Calculated properties

r2SCAN ΔSCF predicts that a B-on-C substitution next to a vanadium-on-Si substitution in 4H-silicon carbide (4H polytype, charge 0, on the C site with 4 Si at 1.89 Å and the Si site with 4 C at 1.88 to 1.89 Å, atom: C with 3 Si at 1.88 to 1.89 Å and 1 V at 1.94 Å, 1.9 Å from the defect) (remark: such values missed their lab check) has a core-level C 1s binding-energy shift (relative to the same site in the perfect crystal) of -0.20 eV, a core-level C 1s binding-energy shift (relative to the mean over C's sites in the perfect crystal) of -0.23 eV, an initial-state part of the C 1s shift (relative to the same site in the perfect crystal) of 0.05 eV and a final-state (screening) part of the C 1s shift (relative to the same site in the perfect crystal) of -0.25 eV.